Computed values

* boron nitride (F-43m, no. 216), γ-line for a rigid shift of 1/2[1-10] on the (111) plane, in the shuffle set, under 2% tensile biaxial strain in the plane: PBEsol on r²SCAN geometries (remark: not checked against measurements) unstable stacking fault energy (also relaxed sideways) 6627 mJ/m²
* 180° domain wall on the (21-30) plane in wurtzite AlN, an IDB* with a kink every 2½ cells, whose step moves those kinks, at +3% biaxial strain across the polar axis: HSE06 on r²SCAN+rVV10 geometries (remark: not checked against measurements; small changes of the gap are unreliable) theoretical band gap (of a single domain, on the supercell's k-mesh) 4.99 eV, theoretical band gap (with the walls, on the supercell's k-mesh) 4.89 eV, valence band edge relative to a single domain's 0.07 eV, conduction band edge relative to a single domain's -0.03 eV
* amorphous In-Ga-Zn-O (In:Ga:Zn = 3:1:1), O atom (bonded to 3 In and 1 Zn; 3.40 Å from the defect) at an O vacancy holding one H (charge -1; as H on metal; the missing O was bonded to 2 In and 2 Zn; nearest metals Ga at 1.6 Å, In at 1.6 Å, Zn at 2.1 Å, Ga at 3.2 Å and Zn at 3.4 Å): DFT (r2SCAN) (remark: not checked against measurements; a learned potential made the glass; it may ionize in a larger cell; metals trap two of the electrons, and in HSE06 such forms are almost never as stable as charge +1; without the cell's charged background, about 0.2 eV higher per unit of positive charge; with the core hole its sign may differ) initial-state O 1s binding-energy shift (relative to its element's mean in the defect-free film) -0.58 eV, initial-state O 1s binding-energy shift (relative to the same atom without the defect) -0.26 eV
* an α-In2Se3-type monolayer of In2Se3, at +2% biaxial strain, relaxed from a polar start, fourfold metal below and sixfold above: DFT (r2SCAN) (remark: not checked against measurements) valence band maximum relative to the vacuum above -6.805 eV, conduction band minimum relative to the vacuum above -5.707 eV
* gas-phase protolysis Ru(C2H5)Cp(CO)2 + HCl → Ru(C2H5)Cl(CO)2 + CpH: ωB97M-V//ωB97X-D3(BJ) (remark: this method missed its lab check on transition metals' reaction enthalpies) reaction enthalpy at 298 K 105.2 kJ/mol, Gibbs energy of reaction at 100 °C and 1 bar 88.7 kJ/mol, Gibbs energy of reaction at 200 °C and 1 bar 84.2 kJ/mol, Gibbs energy of reaction at 300 °C and 1 bar 79.8 kJ/mol, Gibbs energy of reaction at 400 °C and 1 bar 75.5 kJ/mol
* the gas-phase dissociative electron attachment e⁻ + CH2=C=CH2 → CH2C≡CH + H⁻, parent molecule: allene: PBE0-D3(BJ)//ωB97X-D3(BJ) (remark: not checked against measurements) thermochemical threshold energy at 0 K 3.18 eV
* isolated slab with 6 metal-atom layers built from bulk P21/c HfO2 in the (100) orientation, with 2 HCl taken up on each face per 27 Å² cell: HSE06 on r²SCAN+rVV10 geometries (remark: not checked against measurements; sensitive to the arrangement of H; the k-mesh can miss a band edge) electron affinity (from the bulk band edge, mean of both faces) 3.73 eV
* an extra Cu atom in amorphous SiBCN with 8% H, mean over cells' lowest sites: DD-PBE0 on r²SCAN geometries (remark: not checked against measurements; the glass is a bond-switching model; the guest binds to a flaw of the glass in some cells; an electronic state is unsure) transition level above valence band (+2/+1) 1.23 eV
* α-cristobalite SiO2(101) surface with 4.9 single silanol groups per nm², ordered monolayer of the silanetriol C12H28O3Si (O-H* + R-Si(OH)3 → O-Si(OH)2R* + H2O, R = dodecyl): optB88-vdW on rev-vdW-DF2 geometries (remark: not checked against measurements; the silanes aren't cross-linked; a small difference, which magnifies errors) reaction energy per added molecule (on going from 2.45 to 4.90 per nm², negative if favourable) -2.2 eV
* interstitial H near the interface of nitrided SiO2 on 4H-SiC(11-20), 5.5 Å into the amorphous SiO2 from interface 1, bonded to 1 O at charge +1, bonded to 1 Si at charge -1, Fermi level at the VBM of 4H-SiC, against H2 molecules: HISS (remark: one site in one model; not checked against measurements) formation energy (charge 0) 2.26 eV
* Si at the Σ17 (530)[001] symmetrical tilt grain boundary in body-centred cubic Mo, one solute atom per 0.87 nm²: DFT (r2SCAN) (remark: only its sign was checked against measurements) Rice-Wang change in the work of separation per solute atom (negative if embrittling) (solute at its most stable site on either fracture surface) -1.12 eV, change in the work of separation per area (solute at its most stable site on either fracture surface) -0.21 J/m²
* disilicon dinitride oxide (Cmc21, no. 36), N(O), in its lowest form at each charge: hybrid DFT (HSE06) (remark: not checked against measurements) lowest principal value of the elastic dipole (positive if it expands the crystal) (charge -1, Fermi level at the valence band top) 0.7 eV, middle principal value of the elastic dipole (positive if it expands the crystal) (charge -1, Fermi level at the valence band top) 2.6 eV, highest principal value of the elastic dipole (positive if it expands the crystal) (charge -1, Fermi level at the valence band top) 9.8 eV